Calculated properties

Formula  Symmetry  System  Theory  avg. distance from Na to its 2 NNs [Å]
NaAgO  Pmmm  1 + 1 superlattice  r²SCAN  2.367